First-principles data

CaAu2GaAl [I-4m2], (100)-oriented surface, film thickness 4.1 Å by DFT-r2SCAN → surface formation energy 1.08 J/m2
CaYO4 [Cm], (010)-oriented surface, film thickness 7.5 Å by DFT (LDA) (remark: doubtful: it includes the strain energy of another functional's geometry) → surface formation energy 1.15 J/m2
ordered Mg0.5Cd0.5S0.5Se0.5 [P3m1], (11-20)-oriented surface, film thickness 8.3 Å by DFT (LDA) (remark: doubtful: it includes the strain energy of another functional's geometry) → surface formation energy 0.55 J/m2
PbSnS2 [C2/m], (010)-oriented surface, film thickness 4.1 Å by r²SCAN+SOC (remark: doubtful: it includes the strain energy of another functional's geometry) → surface formation energy 0.12 J/m2